Calculated properties

| compound | space group | system | measured | functional | remark | calculated E_gap [eV] |
|---|---|---|---|---|---|---|
| Ga₂Au₂HfLa(112̄0) | P6̄m2 | 4.4 Å slab | - | HSE06 hybrid DFT | - | 0.0 |
| Zr₃HfCN₃ | P4mm | - | - | HISS | - | 0.0 |
| ZnCaSr₄ | P4/mmm | - | - | r²SCAN+SOC | - | 0.0 |
| Pd2SiGeSe6 | Cm | - | - | r²SCANh | - | 1.6 |
| ZnAg₄Sc₅(101) | P4/mmm | 13.2 Å slab | - | HSE06 hybrid DFT | - | 0.0 |
| Mg5ZnGe3O12 | P1 | - | - | TASK | - | 5.4 |
| Al₄PtCo₃ | Im3̄m | - | - | DFT-LDA | - | 0.0 |
| Ge₂Si(100) | P2/m | slab thickness 10.3 Å, H-passivated | - | HSE06 hybrid DFT | - | 1.9 |
| Mo₄WSi₃(101) | I4/mcm | 8.7 Å slab | - | HSE06 hybrid DFT | - | 0.0 |
| Zn₂AuCa(010) | Cmcm | 9.9 Å slab | - | HSEsol | - | 0.0 |
| RhRb₃Cl₂F₄ | C2/m | - | - | rev-vdW-DF2 | - | 1.6 |
| Ag₄PtRh₄Pd₃ | Cm | - | - | DFT (PBEsol) | - | 0.0 |
| chalcopyrite silver gallium telluride | - | - | band gap 1.32 eV (chalcopyrite, 298 K, direct) | HSE06 hybrid DFT | - | 1.2 |
| orthorhombic TlO₄Cl(001) | Pnma | 3.7 Å slab | - | HSEsol+SOC | - | 5.5 |
| Mg3La2Co2 | C2/m | (100) surface, 5.0 Å film | - | BEEF-vdW | - | 0.0 |
| HgCd₄S₂Se₃ | R3m | - | - | HSE06 hybrid DFT | - | 1.0 |
| Al₃RhRu₂ | P4/mmm | - | - | HISS+SOC | - | 0.0 |
| Pb3Sn3SeTe5 | P2/m | (110) surface, 3.9 Å film | - | DFT-LDA | - | 0.0 |
| Zr2N2O | I4/mmm | - | - | HSE06 hybrid DFT | - | 2.7 |
| ZnIr₆Ti₅(001) | Immm | 12.3 Å slab | - | DFT-LDA | - | 0.0 |
| Co₃Si(010) | Cmcm | 11.0 Å slab | bulk Co3Si (phase not stated): band gap 0 eV (metallic, no gap) | r2SCAN meta-GGA | - | 0.0 |
| IrBaSbO₆(112̄0) | P312 | 8.0 Å slab | - | HSE06 hybrid DFT | doubtful: the gap is so narrow that the bands may be crossed or inverted | 0.1 |
| Zn2ZrGe2 | Cmcm | (001) surface, 9.5 Å film | - | DFT (PBEsol) | - | 0.0 |
| Mg₈Hg₄TeS₇Se₄ | P3m1 | - | - | HSE06 hybrid DFT | - | 1.6 |